{"compound": "Mg4Rh2SnGe", "space_group": "P-6m2", "method": "LAK", "density of states within about 0.2 eV of the Fermi level [states/eV per atom]": 0.325}
{"compound": "MAX-phase Ti₂AlN", "system": "+1% uniaxial strain along [1-100]", "method": "LDA", "density of states within about 0.2 eV of the Fermi level [states/eV per atom]": 0.448, "energy relative to the unstrained cell [meV/atom]": 1.142, "uniaxial stress, positive in tension [GPa]": 2.980}